Computed values

According to r²SCAN, Rb₂AgLuF₆ in Fm-3m, #225 has an electron effective mass m_n* (density of states) of 0.52 m0, a 300 K effective density of conduction-band states N_C of 9.5e+18 cm^-3, an E_CB2 − E_CB1 of 3.37 eV, an effective hole mass of 3.4 m0, a valence band DOS mass of 19 m0 and an effective valence band density of states (300 K) of 2.1e+21 cm^-3.
According to r2SCAN+rVV10, C₁₁H₁₇NO₃S in P-1, #2 has an electron effective mass m_n* (density of states) of 14 m0, a 300 K effective density of conduction-band states N_C of 1.4e+21 cm^-3, an E_CB2 − E_CB1 of 0.00 eV, an effective hole mass of 11 m0, a valence band DOS mass of 11 m0 and an effective valence band density of states (300 K) of 9.3e+20 cm^-3.
According to r2SCAN+U+rVV10, KMnSn₂Cl₈ in P-1, #2 has an electron effective mass m_n* (density of states) of 1.8 m0, a 300 K effective density of conduction-band states N_C of 5.9e+19 cm^-3, an energy separation to the next conduction band of the same spin of 2.91 eV, an opposite-spin CB edge relative to the overall CB minimum of 2.34 eV, an effective hole mass of 1.6 m0 and a valence band DOS mass of 1.7 m0.
According to r2SCAN+rVV10, Ag₂InAsTe₄ in I-4, #82 has an electron effective mass m_n* (density of states) of 0.60 m0, a 300 K effective density of conduction-band states N_C of 1.2e+19 cm^-3, an E_CB2 − E_CB1 of 0.33 eV, an effective hole mass of 0.79 m0, a valence band DOS mass of 2.4 m0 and an effective valence band density of states (300 K) of 9.4e+19 cm^-3.
According to r2SCAN+rVV10, K₂NaPaBr₈ in P2/m, #10 has an electron effective mass m_n* (density of states) of 27 m0, a 300 K effective density of conduction-band states N_C of 3.4e+21 cm^-3, an E_CB2 − E_CB1 of 0.22 eV, an effective hole mass of 13 m0, a valence band DOS mass of 12 m0 and an effective valence band density of states (300 K) of 1e+21 cm^-3.
According to r2SCAN+U, Zn₂MnWO₆ in P2₁/c, #14 has an electron effective mass m_n* (density of states) of 2.5 m0, a 300 K effective density of conduction-band states N_C of 9.8e+19 cm^-3, an energy separation to the next conduction band of the same spin of 0.00 eV, an effective hole mass of 4.7 m0, a valence band DOS mass of 7.9 m0 and an effective valence band density of states (300 K) of 5.6e+20 cm^-3.
According to r²SCAN, K3La(AsO4)2 in P21 has an electron effective mass m_n* (density of states) of 0.52 m0, a 300 K effective density of conduction-band states N_C of 9.5e+18 cm^-3, an E_CB2 − E_CB1 of 0.59 eV, an effective hole mass of 13 m0, a valence band DOS mass of 17 m0 and an effective valence band density of states (300 K) of 1.7e+21 cm^-3.
According to r²SCAN, Ag2PdSnF8 in P-1 has an electron effective mass m_n* (density of states) of 7.7 m0, a 300 K effective density of conduction-band states N_C of 5.4e+20 cm^-3, an E_CB2 − E_CB1 of 0.52 eV, an effective hole mass of 4.6 m0, a valence band DOS mass of 12 m0 and an effective valence band density of states (300 K) of 1e+21 cm^-3.
According to r²SCAN, Ba6Sc2Al4O15 in P2/c has an electron effective mass m_n* (density of states) of 0.80 m0, a 300 K effective density of conduction-band states N_C of 1.8e+19 cm^-3, an E_CB2 − E_CB1 of 0.00 eV, an effective hole mass of 3.4 m0, a valence band DOS mass of 4.5 m0 and an effective valence band density of states (300 K) of 2.4e+20 cm^-3.
According to r2SCAN+rVV10, AcSeCl in Pnma, #62 has an electron effective mass m_n* (density of states) of 0.51 m0, a 300 K effective density of conduction-band states N_C of 9.1e+18 cm^-3, an E_CB2 − E_CB1 of 0.95 eV, an effective hole mass of 1.0 m0, a valence band DOS mass of 1.3 m0 and an effective valence band density of states (300 K) of 3.5e+19 cm^-3.
At the r²SCAN level, CoAl₂S₄ in Fd-3m, #227 shows an electron effective mass m_n* (density of states) of 2.0 m0, a 300 K effective density of conduction-band states N_C of 6.8e+19 cm^-3, an energy separation to the next conduction band of the same spin of 0.00 eV, an effective hole mass of 0.76 m0, a valence band DOS mass of 1.1 m0 and an effective valence band density of states (300 K) of 2.7e+19 cm^-3.
According to r2SCAN+rVV10, Cs₃AcBi₂O₆ in P-3m1, #164 has an electron effective mass m_n* (density of states) of 2.2 m0, a 300 K effective density of conduction-band states N_C of 8.5e+19 cm^-3, an E_CB2 − E_CB1 of 0.54 eV, an effective hole mass of 1.9 m0, a valence band DOS mass of 4.3 m0 and an effective valence band density of states (300 K) of 2.2e+20 cm^-3.
According to r²SCAN, CsZnPdF₆ in Imma, #74 has an electron effective mass m_n* (density of states) of 7.8 m0, a 300 K effective density of conduction-band states N_C of 5.5e+20 cm^-3, an energy separation to the next conduction band of the same spin of 0.00 eV, an effective hole mass of 2.5 m0, a valence band DOS mass of 5.8 m0 and an effective valence band density of states (300 K) of 3.5e+20 cm^-3.
At the r²SCAN level, Ba₂Fe₂As₂N in C2/m, #12 shows an electron effective mass m_n* (density of states) of 1.5 m0, a 300 K effective density of conduction-band states N_C of 4.8e+19 cm^-3, an energy separation to the next conduction band of the same spin of 0.22 eV, an effective hole mass of 3.3 m0, a valence band DOS mass of 7.3 m0 and an effective valence band density of states (300 K) of 5e+20 cm^-3.
At the r2SCAN+rVV10 level, Cs₅InBr₆ in C2/m, #12 shows an electron effective mass m_n* (density of states) of 1.6 m0, a 300 K effective density of conduction-band states N_C of 5.1e+19 cm^-3, an E_CB2 − E_CB1 of 0.25 eV, an effective hole mass of 7.4 m0, a valence band DOS mass of 9.9 m0 and an effective valence band density of states (300 K) of 7.9e+20 cm^-3.
According to r²SCAN, RbPuO(PO₄) in C2/c, #15 has an electron effective mass m_n* (density of states) of 8.6 m0, a 300 K effective density of conduction-band states N_C of 6.4e+20 cm^-3, an energy separation to the next conduction band of the same spin of 0.16 eV, an opposite-spin CB edge relative to the overall CB minimum of 1.39 eV, an effective hole mass of 6.8 m0 and a valence band DOS mass of 10 m0.
At the r2SCAN+rVV10 level, Ba₆RhN₂Br₃ in C2/m, #12 shows an electron effective mass m_n* (density of states) of 3.7 m0, a 300 K effective density of conduction-band states N_C of 1.8e+20 cm^-3, an E_CB2 − E_CB1 of 0.24 eV, an effective hole mass of 2.5 m0, a valence band DOS mass of 4.2 m0 and an effective valence band density of states (300 K) of 2.2e+20 cm^-3.
According to r²SCAN, NaCoZrSe3 in P21/m has an electron effective mass m_n* (density of states) of 0.72 m0, a 300 K effective density of conduction-band states N_C of 1.5e+19 cm^-3, an energy separation to the next conduction band of the same spin of 0.27 eV, an effective hole mass of 2.6 m0, a valence band DOS mass of 4.6 m0 and an effective valence band density of states (300 K) of 2.5e+20 cm^-3.
At the r²SCAN level, Hf₂(PO₄)₂(SO₄) in Cc, #9 shows an electron effective mass m_n* (density of states) of 8.8 m0, a 300 K effective density of conduction-band states N_C of 6.5e+20 cm^-3, an E_CB2 − E_CB1 of 0.00 eV, an effective hole mass of 6.3 m0, a valence band DOS mass of 8.7 m0 and an effective valence band density of states (300 K) of 6.4e+20 cm^-3.
According to r2SCAN+rVV10, Rb₂RaBr₄ in I-42d, #122 has an electron effective mass m_n* (density of states) of 0.32 m0, a 300 K effective density of conduction-band states N_C of 4.4e+18 cm^-3, an E_CB2 − E_CB1 of 0.78 eV, an effective hole mass of 4.5 m0, a valence band DOS mass of 8.8 m0 and an effective valence band density of states (300 K) of 6.6e+20 cm^-3.
At the r2SCAN+rVV10 level, C8H8N2S2 in P21/c shows an electron effective mass m_n* (density of states) of 6.1 m0, a 300 K effective density of conduction-band states N_C of 3.8e+20 cm^-3, an E_CB2 − E_CB1 of 0.00 eV, an effective hole mass of 4.9 m0, a valence band DOS mass of 5.6 m0 and an effective valence band density of states (300 K) of 3.3e+20 cm^-3.
At the r2SCAN+rVV10 level, C₁₅H₁₃AgN₈O₃ in P-1, #2 shows an electron effective mass m_n* (density of states) of 5.3 m0, a 300 K effective density of conduction-band states N_C of 3.1e+20 cm^-3, an E_CB2 − E_CB1 of 0.03 eV, a valence band DOS mass of 17 m0, an effective valence band density of states (300 K) of 1.7e+21 cm^-3 and a splitting of the top two valence bands of 0.00 eV.
According to r2SCAN+rVV10, C5H3N3O5 in Pna21 has an electron effective mass m_n* (density of states) of 13 m0, a 300 K effective density of conduction-band states N_C of 1.2e+21 cm^-3, an E_CB2 − E_CB1 of 0.00 eV, an effective hole mass of 4.5 m0, a valence band DOS mass of 7.9 m0 and an effective valence band density of states (300 K) of 5.6e+20 cm^-3.
At the r²SCAN level, BaVO₂(AsO₄) in P2₁/c, #14 shows an electron effective mass m_n* (density of states) of 13 m0, a 300 K effective density of conduction-band states N_C of 1.2e+21 cm^-3, an E_CB2 − E_CB1 of 0.00 eV, an effective hole mass of 3.6 m0, a valence band DOS mass of 7.4 m0 and an effective valence band density of states (300 K) of 5.1e+20 cm^-3.
At the r²SCAN level, Na2ZnV2O7 in P-421m shows an electron effective mass m_n* (density of states) of 22 m0, a 300 K effective density of conduction-band states N_C of 2.5e+21 cm^-3, an E_CB2 − E_CB1 of 0.00 eV, an effective hole mass of 4.9 m0, a valence band DOS mass of 5.1 m0 and an effective valence band density of states (300 K) of 2.9e+20 cm^-3.
According to r2SCAN+rVV10, Rb2ZrI4Br2 in I4/mmm has an electron effective mass m_n* (density of states) of 3.3 m0, a 300 K effective density of conduction-band states N_C of 1.5e+20 cm^-3, an E_CB2 − E_CB1 of 0.16 eV, an effective hole mass of 0.92 m0, a valence band DOS mass of 1.7 m0 and an effective valence band density of states (300 K) of 5.4e+19 cm^-3.
According to r²SCAN, maleevite (BaSi₂B₂O₈) has an electron effective mass m_n* (density of states) of 0.53 m0, a 300 K effective density of conduction-band states N_C of 9.7e+18 cm^-3, an E_CB2 − E_CB1 of 0.91 eV, an effective hole mass of 11 m0, a valence band DOS mass of 13 m0 and an effective valence band density of states (300 K) of 1.2e+21 cm^-3.
At the r2SCAN+rVV10 level, CsMgInCl₆ in P312, #149 shows an electron effective mass m_n* (density of states) of 0.89 m0, a 300 K effective density of conduction-band states N_C of 2.1e+19 cm^-3, an E_CB2 − E_CB1 of 2.07 eV, an effective hole mass of 6.4 m0, a valence band DOS mass of 24 m0 and an effective valence band density of states (300 K) of 2.9e+21 cm^-3.
According to r2SCAN+U, Rb3WF7 in P4/mbm has an electron effective mass m_n* (density of states) of 28 m0, a 300 K effective density of conduction-band states N_C of 3.7e+21 cm^-3, an energy separation to the next conduction band of the same spin of 0.00 eV, an opposite-spin CB edge relative to the overall CB minimum of 0.95 eV, an effective hole mass of 17 m0 and a valence band DOS mass of 13 m0.
According to r2SCAN+rVV10, As₂Se₃ (arsenic(III) selenide) in Pnma, #62 has an electron effective mass m_n* (density of states) of 1.3 m0, a 300 K effective density of conduction-band states N_C of 3.5e+19 cm^-3, an E_CB2 − E_CB1 of 0.00 eV, an effective hole mass of 1.7 m0, a valence band DOS mass of 5.4 m0 and an effective valence band density of states (300 K) of 3.2e+20 cm^-3.
According to r2SCAN+rVV10, InGeTe₃ in R-3, #148 has an electron effective mass m_n* (density of states) of 0.25 m0, a 300 K effective density of conduction-band states N_C of 3.1e+18 cm^-3, an E_CB2 − E_CB1 of 0.38 eV, an effective hole mass of 0.52 m0, a valence band DOS mass of 2.8 m0 and an effective valence band density of states (300 K) of 1.2e+20 cm^-3.
At the r2SCAN+rVV10 level, Ag₃BiSe₃ in R3c, #161 shows an electron effective mass m_n* (density of states) of 1.4 m0, a 300 K effective density of conduction-band states N_C of 4.1e+19 cm^-3, an E_CB2 − E_CB1 of 0.27 eV, an effective hole mass of 0.37 m0, a valence band DOS mass of 0.38 m0 and an effective valence band density of states (300 K) of 5.8e+18 cm^-3.